According to DFT-r2SCAN, a (110) slab of barium magnesium tetrafluoride (BaMgF₄) (Cmcm, orthorhombic) (outermost layer F, subsurface Ba, from the bulk band edges) has an E_vac − E_CBM of -0.8 eV.

According to DD-RSH-CAM, a S-on-O substitution in zircon-type scandium(III) phosphate (I4₁/amd, tetragonal) has a (+4/+2) level relative to the valence band maximum of 1.60 eV, a (+4/+2) level's depth below the conduction band minimum of 7.27 eV, a (+2/0) level relative to the valence band maximum of 2.83 eV and a (+2/0) level's depth below the conduction band minimum of 6.05 eV.

According to r2SCAN+rVV10 with HSE06 band edges, Ba on K's site in antifluorite K2PtCl6 (Fm-3m) (remark: further charges may be stable) has a (+1/0) level relative to the valence band maximum of 2.15 eV and a donor ionization energy (+1/0) of 0.91 eV.

At the DFT-HSE06 level, a (11̄1) slab of disilver dimolybdate (Ag₂Mo₂O₇) (P1̄, triclinic) (outermost layer O, subsurface Ag, from the bulk band edges) shows an IP of 7.0 eV.

At the r2SCAN+U level, the (010) thortveitite-type manganese(II) diarsenate surface (outermost layer Mn, subsurface 2 O) shows an energy of occupied surface states above the valence band maximum of 0.22 eV and a mean of the two principal surface stresses (tension positive) of 0.9 N/m.

At the DFT-r2SCAN level, the (100) Bi₂Cu₃O₈ surface (P2₁/c, monoclinic) (outermost layer O, subsurface O and Bi) shows a work function φ of 6.4 eV.

According to DFT-r2SCAN, the (001) surface of Ta2VC2 (C2/m) (ending in V over TaC) has a surface energy σ of 2.9 J/m².

At the DFT-r2SCAN level, the (0001) BaS₃Y₂ surface (P3̄m1, trigonal) (outermost layer half a layer of Ba, subsurface S) shows a shift of the outer Ba atoms toward the vacuum, relative to the slab midplane of -0.14 angstrom.

At the r2SCAN+rVV10 with HSE06 band edges level, Sb on S's site in Sb2S3 (C2/m) (site 4i at 0.13 0 1.07, in the growth that favours it most) (remark: further charges may be stable) shows a formation energy with the Fermi level at midgap of 0.85 eV.

According to DFT-r2SCAN, a (001) slab of silver tetrafluoroaurate (AgAuF₄) (I4/mcm, tetragonal) (outermost layer half a layer of Ag, subsurface 2 F, from the bulk band edges) has an E_vac − E_CBM of 4.6 eV.

According to DFT-r2SCAN, the (010) CrN₃Sr₂ surface (P1̄, triclinic) (outermost layer Sr, subsurface N) (remark: The ionisation energy lies outside the usual range, so it may be wrong) has a surface energy σ of 1.0 J/m².

At the r2SCAN+rVV10 with HSE06 band edges level, a Sn-on-In substitution in AsInSe₃ (Cmc2₁, orthorhombic) (at the chemical potential limit most favorable to the defect) (remark: further charges may be stable) shows a formation energy with the Fermi level at midgap of 0.24 eV.